| compound | method | remark | result |
|---|---|---|---|
| CuPN$_2$(110) (I$\bar{4}$2d)/InVO$_4$(001) (Cmcm) interface | r2SCAN+rVV10 with HSE06 band edges | - | valence-band offset (CuPN$_2$ minus InVO$_4$) 2.17 eV; conduction-band offset (CuPN$_2$ minus InVO$_4$) 0.81 eV |
| Ga$_7$Te$_{10}$(01$\bar{1}$2) (R32)/LaYO$_3$(100) (Pnma) interface | r2SCAN+rVV10 with HSE06 band edges | - | valence-band offset (Ga$_7$Te$_{10}$ minus LaYO$_3$) 2.31 eV; conduction-band offset (Ga$_7$Te$_{10}$ minus LaYO$_3$) -2.56 eV |
| AgGaTe$_2$(103) (I$\bar{4}$2d)/CuAlTe$_2$(103) (I$\bar{4}$2d) interface, fit 2 | r2SCAN+rVV10 | not checked against measurements | valence-band offset (AgGaTe$_2$ minus CuAlTe$_2$) -0.06 eV; conduction-band offset (AgGaTe$_2$ minus CuAlTe$_2$) -1.01 eV |
| DyNiSb(110) (F$\bar{4}$3m)/YScO$_3$(100) (Pnma) interface | r2SCAN+rVV10 with HSE06 band edges | 4f levels left out | valence-band offset (DyNiSb minus YScO$_3$) 3.77 eV; conduction-band offset (DyNiSb minus YScO$_3$) -2.10 eV |
| P-4m2 HgCdTe2(100) [zincblende (110)] on P31c Si3N4(10-10) | r2SCAN+rVV10 with HSE06 band edges | - | valence-band offset (HgCdTe$_2$ minus Si$_3$N$_4$) 1.03 eV; conduction-band offset (HgCdTe$_2$ minus Si$_3$N$_4$) -4.68 eV |
| SnO(001) (P4/nmm)/BaSrTi$_2$O$_6$(110) (I4mm) [perovskite (100)] interface | r2SCAN+rVV10 with HSE06 band edges | - | valence-band offset (SnO minus BaSrTi$_2$O$_6$) 2.05 eV; conduction-band offset (SnO minus BaSrTi$_2$O$_6$) -1.01 eV |
| InGaP$_2$(100) (P$\bar{4}$m2) [zincblende (110)]/BN(110) (F$\bar{4}$3m) interface | r2SCAN+rVV10 with HSE06 band edges | - | valence-band offset (InGaP$_2$ minus BN) 1.87 eV; conduction-band offset (InGaP$_2$ minus BN) -2.14 eV |
| NaErS$_2$(10$\bar{1}$4) (R$\bar{3}$m)/SiS$_2$(010) (Ibam) interface | r2SCAN+rVV10 with HSE06 band edges | 4f levels left out | valence-band offset (NaErS$_2$ minus SiS$_2$) 1.58 eV; conduction-band offset (NaErS$_2$ minus SiS$_2$) 0.84 eV |
| Si$_3$N$_4$(10$\bar{1}$0) (P6$_3$/m)/GeSb$_2$Te$_4$(0001) (R$\bar{3}$m) interface | r2SCAN+rVV10 with HSE06 band edges | - | valence-band offset (Si$_3$N$_4$ minus GeSb$_2$Te$_4$) -1.86 eV |
| SrCN$_2$(01$\bar{1}$2) (R$\bar{3}$m)/Y$_2$MoO$_6$(010) (C2/c) interface | r2SCAN+rVV10 with HSE06 band edges | - | valence-band offset (SrCN$_2$ minus Y$_2$MoO$_6$) 1.04 eV; conduction-band offset (SrCN$_2$ minus Y$_2$MoO$_6$) 2.12 eV |
| Ta$_3$N$_5$(110) (Cmcm)/MgGeP$_2$(100) (I$\bar{4}$2d) interface | r2SCAN+rVV10 with HSE06 band edges | - | valence-band offset (Ta$_3$N$_5$ minus MgGeP$_2$) -1.35 eV; conduction-band offset (Ta$_3$N$_5$ minus MgGeP$_2$) -1.20 eV |
| AgInS$_2$(110) (I$\bar{4}$2d)/ZnSnAs$_2$(110) (I$\bar{4}$2d) interface | r2SCAN+rVV10 with HSE06 band edges | not checked against measurements | valence-band offset (AgInS$_2$ minus ZnSnAs$_2$) -0.93 eV; conduction-band offset (AgInS$_2$ minus ZnSnAs$_2$) -0.12 eV |
| Pnma SrCaGe(100) on P2/c ZnWO4(010) | r2SCAN+rVV10 with HSE06 band edges | - | valence-band offset (SrCaGe minus ZnWO$_4$) 3.84 eV; conduction-band offset (SrCaGe minus ZnWO$_4$) 0.34 eV |
| Si$_3$Ge(112) (P$\bar{4}$m2) [diamond structure (110)]/CuGaSe$_2$(110) (I$\bar{4}$2d) interface | r2SCAN+rVV10 | not checked against measurements | valence-band offset (Si$_3$Ge minus CuGaSe$_2$) 0.13 eV; conduction-band offset (Si$_3$Ge minus CuGaSe$_2$) 0.01 eV |
| BN(110) (F$\bar{4}$3m)/GeS(100) (Pnma) interface | r2SCAN+rVV10 with HSE06 band edges | - | valence-band offset (BN minus GeS) -2.77 eV; conduction-band offset (BN minus GeS) 1.33 eV |
| LaOS(201) (Cmce)/InAs(110) (F$\bar{4}$3m) interface | r2SCAN+rVV10 with HSE06 band edges | - | valence-band offset (LaOS minus InAs) -0.53 eV; conduction-band offset (LaOS minus InAs) 1.69 eV |
| CuAlSe$_2$(110) (I$\bar{4}$2d)/CuInS$_2$(110) (I$\bar{4}$2d) interface, fit 2 | r2SCAN+rVV10 with dielectric-dependent hybrid r2SCAN band edges | - | valence-band offset (CuAlSe$_2$ minus CuInS$_2$) -0.13 eV |
| P4/nmm Ba2OTe(001) on I222 Ag2BaSnS4(001) | r2SCAN+rVV10 with HSE06 band edges | - | valence-band offset (Ba$_2$OTe minus Ag$_2$BaSnS$_4$) -0.22 eV; conduction-band offset (Ba$_2$OTe minus Ag$_2$BaSnS$_4$) 0.88 eV |
| P-3m1 CaZn2P2(0001) on P-3m1 La2O3(0001) | r2SCAN+rVV10 with HSE06 band edges | - | valence-band offset (CaZn$_2$P$_2$ minus La$_2$O$_3$) 3.24 eV; conduction-band offset (CaZn$_2$P$_2$ minus La$_2$O$_3$) -0.54 eV |
| BaHfN$_2$(001) (P4/nmm)/MgAl$_2$O$_4$(100) (Fd$\bar{3}$m) interface | r2SCAN+rVV10 with HSE06 band edges | - | valence-band offset (BaHfN$_2$ minus MgAl$_2$O$_4$) 3.46 eV; conduction-band offset (BaHfN$_2$ minus MgAl$_2$O$_4$) -1.66 eV |
| Ba$_2$ZrO$_4$(001) (I4/mmm)/AlP(110) (F$\bar{4}$3m) interface | r2SCAN+rVV10 with HSE06 band edges | - | valence-band offset (Ba$_2$ZrO$_4$ minus AlP) -0.46 eV; conduction-band offset (Ba$_2$ZrO$_4$ minus AlP) 1.88 eV |
| HfO$_2$(011) (Pbca)/SiSe$_2$(100) (Ibam) interface | r2SCAN+rVV10 with HSE06 band edges | - | valence-band offset (HfO$_2$ minus SiSe$_2$) -1.05 eV; conduction-band offset (HfO$_2$ minus SiSe$_2$) 2.30 eV |
| GdVO$_4$(110) (I4$_1$/amd)/SiO$_2$(001) (P4$_1$2$_1$2) interface | r2SCAN+rVV10 with HSE06 band edges | 4f levels left out | valence-band offset (GdVO$_4$ minus SiO$_2$) -0.19 eV; conduction-band offset (GdVO$_4$ minus SiO$_2$) -3.28 eV |
| BaZnOS(010) (Cmcm)/Sr$_2$Si(010) (Pnma) interface | r2SCAN+rVV10 with HSE06 band edges | - | valence-band offset (BaZnOS minus Sr$_2$Si) -2.49 eV; conduction-band offset (BaZnOS minus Sr$_2$Si) 0.09 eV |